With r2SCAN, we obtain for PdCd3Ca3O8 in R-3m, No. 166 a mean Bader charge (Ca) of 1.56 e, a mean Bader charge (Cd) of 1.24 e, a mean Bader charge (Pd) of 1.40 e and a mean Bader charge (O) of -1.22 e. With r2SCAN, we obtain for Cu3Nb3C in Fd-3m, No. 227 a mean Bader charge (Nb) of 1.12 e, a mean Bader charge (Cu) of -0.46 e and a mean Bader charge (C) of -1.98 e. Calculations on PuWB4 in Pbam with r2SCAN yield a resistivity times mean free path along worst axis of 344 ×10⁻¹⁶ Ω m². Calculations on Ba6P2NBr3 in C2/m, No. 12 with r2SCAN+rVV10 yield a nearest neighbours (Ba–N) of 2.84 Å, a nearest neighbours (Ba–P) of 3.14 Å and a nearest neighbours (Ba–Br) of 3.40 Å. With r2SCAN+rVV10, we obtain for cubic CsGeBr3 in Pm-3m, No. 221 an energy of formation of -1.2 eV/atom. With r2SCAN+U, we obtain for gamma-V2CoO6 in P-1, No. 2 a Curie Weiss temperature of 16 K. Calculations on Cs5OCl2F in Cmc21, No. 36 with r2SCAN+rVV10 yield an energy above hull of 43 meV/atom, a cohesive energy of 3.19 eV/atom and a density of 4.12 g/cm³. With r2SCAN, we obtain for MgPb2TeO8 in Cmmm, No. 65 a volume of 13 Å³/atom. Calculations on Nb2VRh9 in P4/mmm with r2SCAN yield a volume of 14 Å³/atom. Calculations on Ga2ZnAuSc4 in R-3m, No. 166 with r2SCAN yield a volume of 19 Å³/atom. With r2SCAN, we obtain for CoRuAl2 in P4/mmm a permittivity at 633 nm (ε1) of -2.1 and a permittivity at 633 nm (ε2) of 12. Calculations on CaLiSi2 in Pnma, No. 62 with r2SCAN yield a colour CIELAB (L*) of 66, a colour CIELAB (a*) of -4, a colour CIELAB (b*) of -2 and a colour CIELAB (C*) of 4.